DFT results

compound & system & method & remark & result \\
\hline
amorphous InGaZnO4 (a-InGaZnO4) & O atom (of a hydroxyl; neighbours Zn at 2.02 Å (which has 5 O), Zn at 2.08 Å (4 O), In at 2.39 Å (6 O); H at 0.979 Å; 0.98 Å from the defect) at interstitial H (charge +1; as a hydroxyl; nearest metals Zn at 2.4 Å, Zn at 2.5 Å, Zn at 2.5 Å, In at 2.7 Å and Ga at 2.9 Å) & r2SCAN with half a core hole & such values missed their lab check; a learned potential made the glass & O K-edge NEXAFS onset shift referenced to the same atom without the defect 2.18 eV; O K-edge XAS spectral centroid relative to that of the same atom in the absence of the defect 1.35 eV \\
amorphous oxide with a metal composition of In:Ga:Zn = 2:2:1 & O atom (of a hydroxyl; neighbours Zn at 1.99 Å (which has 4 O), In at 2.16 Å (6 O), In at 2.51 Å (6 O); H at 0.971 Å; 0.97 Å from the defect) at interstitial H (charge +1; as a hydroxyl; nearest metals Zn at 2.3 Å, In at 2.5 Å, Zn at 2.6 Å, In at 2.6 Å and In at 2.8 Å) & r2SCAN with half a core hole & such values missed their lab check; a learned potential made the glass & O K-edge NEXAFS onset shift referenced to the same atom without the defect 2.34 eV; O K-edge XAS spectral centroid relative to that of the same atom in the absence of the defect 1.41 eV \\
amorphous indium gallium oxide with an atomic In:Ga ratio of 1:1 & O atom (of a hydroxyl; neighbours In at 2.18 Å (which has 6 O), In at 2.19 Å (6 O); H at 0.981 Å; 0.98 Å from the defect) at interstitial H (charge +1; as a hydroxyl; nearest metals In at 2.7 Å, In at 2.7 Å, In at 2.7 Å, Ga at 3.0 Å and In at 3.3 Å) & r2SCAN with a full core hole & such values missed their lab check; a learned potential made the glass & O K-edge NEXAFS onset shift referenced to the same atom without the defect 1.64 eV; O K-edge XAS spectral centroid relative to that of the same atom in the absence of the defect 1.08 eV \\
amorphous oxide with a metal composition of In:Ga:Zn = 3:1:2 & O atom (neighbours Ga at 1.83 Å (which has 4 O), Zn at 1.98 Å (4 O), In at 2.16 Å (5 O), In at 2.57 Å (5 O); 3.87 Å from the defect) at an O vacancy (charge +2; the missing O was bonded to 3 In and 1 Zn; nearest metals Zn at 1.9 Å, In at 2.3 Å, In at 2.4 Å, In at 2.6 Å and In at 3.4 Å) & LAK with a full core hole on r2SCAN geometries & such values missed their lab check; a learned potential made the glass; includes a lasting rearrangement of the glass & O K-edge NEXAFS onset shift referenced to the same atom without the defect -0.28 eV; O K-edge XAS spectral centroid relative to that of the same atom in the absence of the defect 0.07 eV \\
amorphous oxide with a metal composition of In:Ga:Zn = 2:1:1 & O atom (of a hydroxyl; neighbours In at 2.20 Å (which has 5 O), In at 2.27 Å (6 O), In at 2.42 Å (6 O); H at 0.970 Å; 0.97 Å from the defect) at interstitial H (charge +1; as a hydroxyl; nearest metals In at 2.6 Å, In at 2.7 Å, In at 2.7 Å, Zn at 2.8 Å and Ga at 3.2 Å) & LAK with a full core hole on r2SCAN geometries & such values missed their lab check; a learned potential made the glass & O K-edge NEXAFS onset shift referenced to the same atom without the defect 2.13 eV; O K-edge XAS spectral centroid relative to that of the same atom in the absence of the defect 0.83 eV \\
amorphous In-Ga-Zn oxide (In:Ga:Zn = 5:1:6) & O atom (neighbours Zn at 1.91 Å (which has 4 O), Zn at 1.98 Å (4 O), In at 2.10 Å (4 O); 1.74 Å from the defect) at an O vacancy (charge +2; the missing O was bonded to 2 In and 2 Zn; nearest metals In at 2.2 Å, Zn at 2.2 Å, Zn at 2.2 Å, In at 2.3 Å and Zn at 3.6 Å) & LAK with a full core hole on r2SCAN geometries & such values missed their lab check; a learned potential made the glass; includes a lasting rearrangement of the glass & O K-edge NEXAFS onset shift referenced to the same atom without the defect -0.25 eV; O K-edge XAS spectral centroid relative to that of the same atom in the absence of the defect -0.42 eV \\
amorphous oxide with a metal composition of In:Ga:Zn = 1:1:2 & O atom (neighbours Ga at 1.85 Å (which has 4 O), Zn at 1.96 Å (4 O), Zn at 2.06 Å (4 O), In at 2.27 Å (6 O); 2.86 Å from the defect) at an O vacancy (charge +2; the missing O was bonded to 1 In, 1 Ga and 2 Zn; nearest metals Zn at 2.4 Å, In at 2.4 Å, Zn at 2.6 Å, Ga at 2.8 Å and Ga at 3.6 Å) & LAK with a full core hole on r2SCAN geometries & such values missed their lab check; a learned potential made the glass; includes a lasting rearrangement of the glass & O K-edge NEXAFS onset shift referenced to the same atom without the defect -0.20 eV; O K-edge XAS spectral centroid relative to that of the same atom in the absence of the defect 0.36 eV \\
amorphous indium zinc oxide with an atomic In:Zn ratio of 1:1 & O atom (of a hydroxyl; neighbours Zn at 2.13 Å (which has 4 O), In at 2.19 Å (6 O), In at 2.20 Å (6 O); H at 1.010 Å; 1.01 Å from the defect) at interstitial H (charge +1; as a hydroxyl; nearest metals Zn at 2.4 Å, Zn at 2.6 Å, In at 2.6 Å, In at 2.8 Å and In at 3.0 Å) & r2SCAN with a full core hole & such values missed their lab check; a learned potential made the glass & O K-edge NEXAFS onset shift referenced to the same atom without the defect 1.50 eV; O K-edge XAS spectral centroid relative to that of the same atom in the absence of the defect 1.28 eV \\
amorphous oxide with a metal composition of In:Ga:Zn = 1:3:6 & hydroxyl's O at interstitial H (charge +1) & r2SCAN with a full core hole & such values missed their lab check; a learned potential made the glass; some sites aren't minima in HSE06; some sites include a lasting rearrangement of the glass & O K-edge onset shift relative to the same atom without the defect, averaged over the 3 sites bonded to 1 Ga and 1 Zn 1.68 eV; O K-edge onset shift relative to the same atom without the defect, averaged over the 3 sites bonded to 1 In and 2 Zn 1.62 eV; shift of the onset of the O K-edge absorption (relative to the same atom without the defect, mean over the 3 sites where it's bonded to 3 Zn) 1.83 eV; shift of the intensity-weighted mean energy of the oxygen K-edge absorption from the same atom's defect-free value, averaged across 15 sites 0.88 eV; defect-induced shift of the O K-edge XAS centroid for the same atom (lowest of 15 sites) 0.57 eV; O K-edge XANES centroid shift vs. the same atom without the defect (max of 15 sites) 1.16 eV \\
amorphous In-Zn oxide (In:Zn = 1:3) & O atom (neighbours Zn at 1.93 Å (which has 4 O), Zn at 1.98 Å (4 O), Zn at 2.05 Å (4 O), In at 2.22 Å (6 O); 2.14 Å from the defect) at an O vacancy (charge +2; the missing O was bonded to 3 In and 1 Zn; nearest metals Zn at 1.7 Å, In at 2.6 Å, In at 2.7 Å, In at 2.8 Å and Zn at 3.2 Å) & r2SCAN with half a core hole & such values missed their lab check; a learned potential made the glass; includes a lasting rearrangement of the glass & O K-edge NEXAFS onset shift referenced to the same atom without the defect -0.25 eV; O K-edge XAS spectral centroid relative to that of the same atom in the absence of the defect 0.22 eV \\
amorphous oxide with a metal composition of In:Ga:Zn = 4:1:1 & O atom (of a hydroxyl; neighbours Zn at 1.99 Å (which has 5 O), Ga at 2.07 Å (5 O), In at 2.24 Å (6 O); H at 1.025 Å; 1.03 Å from the defect) at interstitial H (charge +1; as a hydroxyl; nearest metals Zn at 2.3 Å, In at 2.6 Å, Ga at 2.7 Å, In at 2.7 Å and In at 2.9 Å) & r2SCAN with a full core hole & such values missed their lab check; a learned potential made the glass; includes a lasting rearrangement of the glass & O K-edge NEXAFS onset shift referenced to the same atom without the defect 1.11 eV; O K-edge XAS spectral centroid relative to that of the same atom in the absence of the defect 0.72 eV \\
amorphous oxide with a metal composition of In:Ga:Zn = 5:1:3 & O atom (neighbours In at 2.09 Å (which has 5 O), In at 2.11 Å (5 O), In at 2.15 Å (5 O); 1.93 Å from the defect) at an O vacancy (charge +2; the missing O was bonded to 4 In; nearest metals In at 2.1 Å, In at 2.4 Å, In at 2.5 Å, In at 2.6 Å and Zn at 3.7 Å) & LAK with a full core hole on r2SCAN geometries & such values missed their lab check; a learned potential made the glass & O K-edge NEXAFS onset shift referenced to the same atom without the defect -0.26 eV; O K-edge XAS spectral centroid relative to that of the same atom in the absence of the defect -0.18 eV \\